r2SCAN meta-GGA run on CoRhAs (No. 62) finished: enthalpy of formation = -0.25 eV per atom
HSE06+D3 run on CuAsSe2 (No. 62) finished: enthalpy of formation = -0.14 eV per atom; vs observed: CuAsSe2 (phase not stated): formation enthalpy -73.8 kJ/mol, or -0.191 eV/atom (298 K, EMF)